Computed values

YInGa2Al2N6 (Cm) by optB88-vdW (remark: doubtful: it includes the strain energy of another functional's geometry) => energy of mixing from InGaAlN3 and YGaAlN3 in the Cm structure 5.353 meV/atom